Simulation summary

Pd on Ni's site in amorphous Ni55W45 (mean over sites) was studied in DFT-r2SCAN (remark: not checked against measurements; a learned potential made the glass; only 2 sites gave a value; sites were chosen for an easy hop of the host's atom), where its solute–vacancy binding energy for an adjacent Ni vacancy (positive = attraction) equals -0.01 eV.
Ni-site Y in amorphous Ni50Ta50 (averaged over the different sites) was studied in RPBE on r2SCAN geometries (remark: not checked against measurements; a learned potential made the glass; some hops differ from the host atom's; only 1 site gave a value; sites were chosen for an easy hop of the host's atom), where its solute–vacancy binding energy for an adjacent Ni vacancy (positive = attraction) equals 0.09 eV.
Within RPBE on r2SCAN geometries, Be on Ni's site in amorphous Ni50Ta50 (mean over sites) (remark: not checked against measurements; a learned potential made the glass; only 2 sites gave a value; sites were chosen for an easy hop of the host's atom) is found to have a solute–vacancy binding energy for an adjacent Ni vacancy (positive = attraction) of -0.19 eV and an activation barrier for a jump into an adjacent vacant Ni site of 1.44 eV.